DFT results

Formula & System & Method & Remark & Result \\
\hline
InGaZnO$_4$ (amorphous, low density, 4.75 g/cm³) & mean spectrum of 8 random O atoms, melt-quench model no. 2, without defects, 1 eV smearing, energy calibration from the experimental ZnO peak position & r²SCAN with half a core hole & such values missed their lab check; a learned potential made the glass & O K-edge absorption threshold (taken at a cross-section of 0.25 Mb) 531.89 eV; absorption-weighted mean photon energy ⟨E⟩ at the O K edge from 528 to 548 eV 538.79 eV; energy of the sole O K-edge XANES peak 537.1 eV \\
low-cristobalite SiO$_2$(101) (single-silanol coverage: 4.9 nm⁻²) & band of the O-C stretch of CH3 bonded to O (the 2nd highest in wavenumber of 3 such; one mode per cell) at the reacting site after the step O-H* + Hf(OMe)4 → O-Hf(OMe)3* + MeOH, supercell cross-section 1.6 nm² & r²SCAN+rVV10 & such values missed their lab check in r2SCAN+rVV10; the product may have lower forms & harmonic vibrational frequency 1111 1/cm \\